First-principles data

Crystal  Space group  Theory  Remark  net magnetization [Bohr magnetons per atom]
WReBe3Si  P63mc  r²SCAN  -  0.00
RbGa3O5  Pmma, #51  r²SCAN  -  0.00
NaAgPdCl4  Pcca, #54  r²SCAN+rVV10  -  0.00
Ge2MoN4  R3m  r²SCAN  -  0.00
Li2Ni3O6  C2/m, #12  r²SCAN  -  0.00
HfAuGa  F-43m, #216  PBE0  -  0.00
ThB2O5  I-42d, #122  HSE06  -  0.00
Ra2P2S6  P21/c, #14  r²SCAN  -  0.00
Hg3Te2Se  C2, #5  r²SCANh  -  0.00
perovskite potassium zinc fluoride  -  PBEsol  -  0.00
BaV(PO4)2  C2/m, #12  r²SCAN+U  -  0.00
Ni22Ge7Se4  Amm2, #38  r²SCAN+rVV10  the magnetic order is undecided  0.01
Al5SbSi2Te4  C2/m, #12  r²SCAN+D4  -  0.00
Nb32Ge15B  Cm  PBEsol  -  0.00
ZrSe5  Cmcm  rev-vdW-DF2  -  0.00
Li2AgSc3S6  P31m, #157  r²SCAN  -  0.00